First-principles data

Compound	Space group	Method	Elastic Debye temperature [K]
HfIn2	P4/mmm	GGA-PBEsol	199.7
VPd2Cu	P4/mmm	DFT-LDA	408.9
Ga2S2Se	Imm2	r2SCAN meta-GGA	263.2
RbAgTe	P6_3/mmc	GGA-PBEsol	176.2